Calculated properties

According to HSE06 ΔSCF on r2SCAN geometries, a H interstitial paired with an O atom occupying a F lattice site in α-calcium fluoride (charge 0, atom: Ca with 7 F at 2.32 to 2.43 Å, 1 H at 2.33 Å and 1 O at 2.40 Å, 2.3 Å from the defect) (remark: such values missed their lab check, which had only other elements) has a core-level Ca 2p binding-energy shift (relative to the perfect crystal) of -0.21 eV.